First-principles data

compound & space group & case & functional & remark & result \\
\hline
H-terminated Si(111) with one H per top-layer Si atom & - & etch step (*Si)3SiH + Cl2(g) → (*Si)3SiCl + HCl(g) (Cl2 replacing H), simulation cell with a 1.15 nm² cross-section parallel to the surface & transition-state theory on r2SCAN+rVV10 & this method missed its lab check on barriers; a lower path may exist & base-10 logarithm of the forward rate per unoccupied site in s⁻¹, from the gas at 1 Torr, 25 °C 0.4; base-10 logarithm of the forward rate per unoccupied site in s⁻¹, from the gas at 1 Torr, 250 °C 1.6; base-10 logarithm of the forward rate per unoccupied site in s⁻¹, from the gas at 1 Torr, 600 °C 2.3; log10 of the unimolecular rate constant in s⁻¹ at 25 °C, adsorbed state to transition state 6.8; log10 of the unimolecular rate constant in s⁻¹ at 250 °C, adsorbed state to transition state 9.3; log10 of the unimolecular rate constant in s⁻¹ at 600 °C, adsorbed state to transition state 10.7 \\
one Na atom on free-standing monolayer h-BN with a four-atom hole (one N and its three neighbours) & - & where it lands, in a periodic sheet of 68 atoms & r2SCAN+rVV10 & - & highest occupied level relative to vacuum on the atom side -5.78 eV; E$_{LUMO}$ − E$_{vac}$ (atom side) -5.16 eV \\
Ge vacancy near the interface of coherently strained Si$_{0.75}$Ge$_{0.25}$ on a Si(001) substrate & - & in the Si$_{0.75}$Ge$_{0.25}$, 3.4 Å away from interface 1, site bonded to 2 germanium and 2 silicon atoms & HISS & one site in one model; one charge is only metastable; includes a wider rearrangement of the stack; the same calculation in HSE06 missed its lab check & thermodynamic charge transition level ε(+2/0) referenced to the Si$_{0.75}$Ge$_{0.25}$ valence band maximum -0.05 eV; thermodynamic charge transition level ε(+1/0) referenced to the Si$_{0.75}$Ge$_{0.25}$ valence band maximum -0.07 eV \\
Cu4O3 & Fddd & - & RPBE//rev-vdW-DF2 & not checked against measurements; open d shells are described poorly without a U & Gibbs formation energy at 200 °C under 1 bar O$_2$, from solid Cu, harmonic phonons -0.214 eV per atom; Gibbs formation energy at 300 °C under 1 bar O$_2$, from solid Cu, harmonic phonons -0.177 eV per atom; Gibbs formation energy at 400 °C under 1 bar O$_2$, from solid Cu, harmonic phonons -0.141 eV per atom \\